Calculated properties

Crystal & Space group & System & Functional & Remark & Result \\
\hline
macedonite (O$_{3}$PbTi) & - & ruthenium substitutional on titanium & DD-RSH-CAM & - & r$_{min}$(Ru–O), charge state q = +1 1.75 Å; off-centre displacement of the Ru atom at charge +1 0.30 Å; r$_{min}$(Ru–O), charge state q = 0 1.76 Å; off-centre displacement of the Ru atom at charge 0 0.27 Å; r$_{min}$(Ru–O), charge state q = -1 1.93 Å; off-centre displacement of the Ru atom at charge -1 0.30 Å \\
gaseous As(CF3) & - & name: (trifluoromethyl)arsenic & ωB97X-D3(BJ) & - & ZPE 0.372 eV; min. harmonic vib. freq. 229 cm-1; highest harmonic vibrational frequency 1168 cm-1 \\
Rh & Fm-3m, No. 225 & suspended (100)-oriented film, 0.76 nm in thickness,, 4 layers of atoms, upper face decorated with ordered chlorine adatoms (6.9 nm⁻²), J ∥ [011], T = 300 K & RPBE on rescaled r2SCAN geometries & not checked against measurements & width-normalized ballistic conductance 13.7 G₀/nm; ballistic conductance per unit area 1.38 ×10¹⁵ S/m²; ballistic conductance per unit area relative to bulk 0.610; electrical conductivity normalized to the bulk value for the same constant relaxation time 0.364 \\
clean copper (111) surface & - & ordered monolayer of the alkyne C8H6 (R-C≡CH → RCC* + ½ H2, R = phenyl), 4.55 × 10¹⁴ molecules/cm², 2 per cell & r2SCAN+rVV10 on rev-vdW-DF2 geometries & not checked against measurements & energy of reaction per attached molecule starting from the unfunctionalised substrate and the gas (negative if downhill) -1.33 eV; WF of the uncoated surface 4.96 eV \\
Mo(110) with a terrace F coverage of 0.9 nm⁻² & - & etch step *Mo + *F → MoF(g) (the Mo is an adatom, and takes F from the terrace), cell area 1.12 nm² & r2SCAN+rVV10 & the open-shell product is less sure & zero-point contribution to ΔE$_{rxn}$ to the separated products -0.04 eV \\
InP(110) + 4.1 H/nm² (adsorbed on the bare surface) & - & cell area 1.47 nm² & r2SCAN+rVV10 & from a provisional projection & initial-state average ICOHP of the back bonds to In left unbroken, for surface P that gains 1 added H neighbours -4.80 eV; mean ICOHP of the intact P–In back bonds after modification, for surface P bonded to 1 added H -4.33 eV \\
gaseous MnBr2 & - & name: manganese dibromide & binary-encounter-Bethe (BEB) theory on Hartree-Fock orbitals with an ωB97M-V threshold & not checked against measurements; its ionization threshold is unsure; Hartree-Fock's electronic state may differ from DFT's & electron-impact total ionization cross section (TICS) at 12 eV 0.468 Å²; electron-impact total ionization cross section (TICS) at 15 eV 2.54 Å²; electron-impact total ionization cross section (TICS) at 20 eV 5.40 Å²; electron-impact total ionization cross section (TICS) at 30 eV 8.70 Å²; electron-impact total ionization cross section (TICS) at 50 eV 10.9 Å²; electron-impact total ionization cross section (TICS) at 70 eV 11.1 Å² \\
wurtzite-phase Al$_{0.67}$Sc$_{0.33}$N in which arsenic occupies 2.08% of the anion positions & - & fully relaxed Al$_{32}$Sc$_{16}$N$_{47}$As supercell, one special quasi-random structure & r2SCAN+rVV10 & not checked against measurements & lattice parameter a 3.282 Å; c 5.009 Å \\